r2SCAN meta-GGA run on CaPd₃ (space group P-4m2), boron at an interstitial site finished: binding energy for single-B insertion = 0.43 eV, V(host + one B atom) − V(host) = 10.1 Å3, change in the cell's net magnetic moment due to a single boron interstitial = 0.00 μ_B